DFT results

Calculations on a substrate-free layer, 1.17 nm thick, parallel to the (10-10) plane of Pd2Al3 (P-3m1, #164) (10 atomic layers, both faces Al-terminated) with PBEsol on rescaled r²SCAN geometries (remark: not checked against measurements) yield an E − E_bulk per atom (0 K, μ of excess atoms set to that of metallic Al) of 0.252 eV/atom and a nominal-area surface energy γ (0 K, excess atoms at the chemical potential of bulk Al metal) of 1.49 J/m^2.
With PBEsol on rescaled r²SCAN geometries, we obtain for a free-standing wire, 0.55 nm across and running along [110], of W2N (I41/amd, #141) (12 atoms per repeat, as W8N4) (remark: not checked against measurements; partly reconstructed from the ideal cut) a per-atom excess energy E_exc vs. bulk (0 K) of 1.611 eV/atom and an energy relative to bulk, normalised to the nominal surface area (T = 0 K) of 2.97 J/m^2.
Calculations on a free-standing wire, 0.44 nm across and running along [110], of Os2Al3 (I4/mmm, #139) (5 atoms per repeat, as Al3Os2) with RPBE on rescaled r²SCAN geometries (remark: not checked against measurements; partly reconstructed from the ideal cut) yield a per-atom excess energy E_exc vs. bulk (0 K) of 1.712 eV/atom and an energy relative to bulk, normalised to the nominal surface area (T = 0 K) of 2.18 J/m^2.
With RPBE on rescaled r²SCAN geometries, we obtain for a substrate-free layer, 0.63 nm thick, parallel to the (100) plane of Cu3Al (Pmmn, #59) (with the a axis shorter than b, 3 atomic layers) (remark: not checked against measurements) a per-atom excess energy E_exc vs. bulk (0 K) of 0.276 eV/atom and an energy relative to bulk, normalised to the nominal surface area (T = 0 K) of 1.10 J/m^2.
Calculations on a free-standing 0.63 nm thick (01-12) film of Pt2Al3 (P-3m1) (9 atomic layers) with PBEsol on rescaled r²SCAN geometries (remark: not checked against measurements) yield a per-atom excess energy E_exc vs. bulk (0 K) of 0.514 eV/atom and an energy relative to bulk, normalised to the nominal surface area (T = 0 K) of 1.64 J/m^2.
With DFT (r2SCAN), we obtain for a substrate-free layer, 2.34 nm thick, parallel to the (110) plane of AuAl2 (Fm-3m, #225) (11 atomic layers) (remark: not checked against measurements) a per-atom excess energy E_exc vs. bulk (0 K) of 0.129 eV/atom and an energy relative to bulk, normalised to the nominal surface area (T = 0 K) of 1.33 J/m^2.
Calculations on a free-standing wire, 1.19 nm across and running along [110], of Al2Sc (Fd-3m, #227) (33 atoms per repeat, as Al22Sc11) with DFT (r2SCAN) (remark: not checked against measurements; magnetic here, unlike the bulk, perhaps spuriously) yield a per-atom excess energy E_exc vs. bulk (0 K) of 0.593 eV/atom and an energy relative to bulk, normalised to the nominal surface area (T = 0 K) of 1.57 J/m^2.
Calculations on a free-standing 2.95 nm thick (001) film of NbAs (I41md) (20 atomic layers, unlike faces with the top one Nb-terminated) with DFT (r2SCAN) (remark: not checked against measurements; magnetic here, unlike the bulk, perhaps spuriously) yield a per-atom excess energy E_exc vs. bulk (0 K) of 0.148 eV/atom and an energy relative to bulk, normalised to the nominal surface area (T = 0 K) of 1.97 J/m^2.